Simulation summary

[DFT (LDA)] Sc2SnSb (R-3m): elastic modulus C13 = 63.64 GPa, elastic modulus C33 = 106.5 GPa, elastic modulus C44 = 56.84 GPa, Poisson's ratio (Voigt–Reuss–Hill average) = 0.342, longitudinal sound velocity vl (polycrystalline) = 4.293 km s⁻¹, S-wave velocity of the polycrystalline material = 2.105 km s⁻¹
[hybrid DFT (HSE06)] BaEu4La (P4/mmm, no. 123): elastic modulus C13 = 10.58 GPa, elastic modulus C33 = 16.22 GPa, elastic modulus C44 = 11.35 GPa, maximum spin magnetic moment on a single atom = 7.278 μ_B, Poisson's ratio (Voigt–Reuss–Hill average) = 0.263, longitudinal sound velocity vl (polycrystalline) = 2.149 km s⁻¹
[DFT-PBEsol] ZrNiCu (I4mm, no. 107): elastic modulus C13 = 115.6 GPa, elastic modulus C33 = 271.9 GPa, elastic modulus C44 = 50.93 GPa, Poisson's ratio (Voigt–Reuss–Hill average) = 0.344, longitudinal sound velocity vl (polycrystalline) = 5.271 km s⁻¹, S-wave velocity of the polycrystalline material = 2.573 km s⁻¹
[DFT-PBEsol] NaZn2AlTe4 (I-42m, no. 121): elastic modulus C13 = 33.52 GPa, elastic modulus C33 = 48.00 GPa, elastic modulus C44 = 13.33 GPa, Poisson's ratio (Voigt–Reuss–Hill average) = 0.365, longitudinal sound velocity vl (polycrystalline) = 3.403 km s⁻¹, S-wave velocity of the polycrystalline material = 1.567 km s⁻¹
[DFT-PBEsol] RbAg3TeSe (P3m1, no. 156): elastic modulus C13 = 9.70 GPa, elastic modulus C33 = 10.91 GPa, elastic modulus C44 = 11.22 GPa, Poisson's ratio (Voigt–Reuss–Hill average) = 0.248, longitudinal sound velocity vl (polycrystalline) = 2.127 km s⁻¹, S-wave velocity of the polycrystalline material = 1.231 km s⁻¹
[WC] NaLi2AuI4 (I-42m): elastic modulus C13 = 18.13 GPa, elastic modulus C33 = 18.52 GPa, elastic modulus C44 = 5.04 GPa, Poisson's ratio (Voigt–Reuss–Hill average) = 0.447, longitudinal sound velocity vl (polycrystalline) = 2.194 km s⁻¹, S-wave velocity of the polycrystalline material = 0.682 km s⁻¹
[DFT-PBEsol] MnAu5 (P-62m): elastic modulus C13 = 121.3 GPa, elastic modulus C33 = 226.1 GPa, elastic modulus C44 = 31.31 GPa, maximum spin magnetic moment on a single atom = 4.091 μ_B, Poisson's ratio (Voigt–Reuss–Hill average) = 0.397, longitudinal sound velocity vl (polycrystalline) = 3.436 km s⁻¹
[DFT-PBEsol] Hf2TiAg (P4/mmm): elastic modulus C13 = 108.1 GPa, elastic modulus C33 = 158.8 GPa, elastic modulus C44 = 76.65 GPa, ħω_p (directional average) = 3.337 eV, basal-plane Drude plasma energy ħω_p = 3.688 eV, c-axis unscreened plasma energy = 2.494 eV
[DFT-PBEsol] SrLiAs (P6_3/mmc, no. 194): elastic modulus C13 = 22.89 GPa, elastic modulus C33 = 64.51 GPa, elastic modulus C44 = 37.27 GPa, Poisson's ratio (Voigt–Reuss–Hill average) = 0.173, longitudinal sound velocity vl (polycrystalline) = 4.716 km s⁻¹, S-wave velocity of the polycrystalline material = 2.964 km s⁻¹
[DFT-PBEsol] MgHfZn (I4mm, no. 107): elastic modulus C13 = 56.89 GPa, elastic modulus C33 = 110.9 GPa, elastic modulus C44 = 71.30 GPa, ħω_p (directional average) = 4.405 eV, basal-plane Drude plasma energy ħω_p = 5.096 eV, c-axis unscreened plasma energy = 2.505 eV
[DFT-PBEsol] HfTiMoCu (P4mm, no. 99): elastic modulus C13 = 107.7 GPa, elastic modulus C33 = 208.6 GPa, elastic modulus C44 = 51.14 GPa, ħω_p (directional average) = 4.696 eV, basal-plane Drude plasma energy ħω_p = 4.833 eV, c-axis unscreened plasma energy = 4.410 eV
[DFT-PBEsol] Ag3AuS2 (R32, no. 155): elastic modulus C13 = 39.50 GPa, elastic modulus C33 = 69.99 GPa, elastic modulus C44 = 1.86 GPa, Poisson's ratio (Voigt–Reuss–Hill average) = 0.449
[HISS] YCuP (P-6m2, no. 187): elastic modulus C13 = 52.07 GPa, elastic modulus C33 = 185.4 GPa, elastic modulus C44 = 81.57 GPa, Poisson's ratio (Voigt–Reuss–Hill average) = 0.216, longitudinal sound velocity vl (polycrystalline) = 6.230 km s⁻¹, S-wave velocity of the polycrystalline material = 3.748 km s⁻¹
[DFT-PBEsol] In2CS (P-4m2, no. 115): elastic modulus C13 = 66.94 GPa, elastic modulus C33 = 125.0 GPa, elastic modulus C44 = 42.29 GPa, Poisson's ratio (Voigt–Reuss–Hill average) = 0.311, longitudinal sound velocity vl (polycrystalline) = 4.930 km s⁻¹, S-wave velocity of the polycrystalline material = 2.581 km s⁻¹
[vdW-DF3-opt2] strontium arsenide (P-3m1, no. 164): elastic modulus C13 = 29.43 GPa, elastic modulus C33 = 31.97 GPa, elastic modulus C44 = 28.65 GPa, Poisson's ratio (Voigt–Reuss–Hill average) = 0.293, longitudinal sound velocity vl (polycrystalline) = 3.666 km s⁻¹, S-wave velocity of the polycrystalline material = 1.983 km s⁻¹
[hybrid DFT (HSE06)] CdSb2 (P-3m1, no. 164): elastic modulus C13 = 30.58 GPa, elastic modulus C33 = 57.52 GPa, elastic modulus C44 = 22.52 GPa, Poisson's ratio (Voigt–Reuss–Hill average) = 0.292, longitudinal sound velocity vl (polycrystalline) = 3.083 km s⁻¹, S-wave velocity of the polycrystalline material = 1.671 km s⁻¹